Computed values

Compound  Space group  Case  Theory  Result
CoGa₂Br₆Cl₂  C2/m, No. 12  -  r²SCAN+U+rVV10  effective mass of holes at an angle of 2° to [101̄] 2.0 m_0; b-axis hole effective mass 3.6 m_0; valence-band hole effective mass at an angle of 24° to the reciprocal axis c* 7.3 m_0
Ca₆In₂ON  Fm3̄m, No. 225  -  r²SCAN  calculated electronic band gap 0.00 eV
MgCoO₂  P2₁/m, No. 11  -  r²SCAN+U  distance to the convex hull 4 meV atom⁻¹; theoretical density 5.04 g cm⁻³
La₃Rh₂Ir  C2/m, No. 12  193Ir Mössbauer parameters  r²SCAN  mean IS (vs. metallic Ir) 2.59 mm/s